{"formula": "rhombohedral Pd3Pb2S2(01-15) slab", "sg": "R-3m", "xc": "r2SCAN+rVV10", "WF [eV]": 4.55}
{"formula": "monoclinic Co7Al3(010) slab", "sg": "C2/m", "xc": "DFT (r2SCAN)", "WF [eV]": 4.84}
{"formula": "orthorhombic Mn4Fe3Al(112) slab", "sg": "Immm", "xc": "DFT (r2SCAN)", "WF [eV]": 4.20}
{"formula": "orthorhombic La3ZnSi3(021) slab", "sg": "Cmcm", "xc": "DFT (r2SCAN)", "WF [eV]": 2.55}
{"formula": "hexagonal Sr3WN3(11-20) slab", "sg": "P63/m", "xc": "DFT (r2SCAN)", "WF [eV]": 1.68}
{"formula": "orthorhombic PrGaTe2(111) slab", "sg": "Cmcm", "xc": "r2SCAN+rVV10", "WF [eV]": 3.49}
{"formula": "orthorhombic La3IrSn(011) slab", "sg": "Pnma", "xc": "DFT (r2SCAN)", "WF [eV]": 3.06}
{"formula": "orthorhombic HfZr2Bi3(010) slab", "sg": "Cmcm", "xc": "DFT (r2SCAN)", "WF [eV]": 4.35}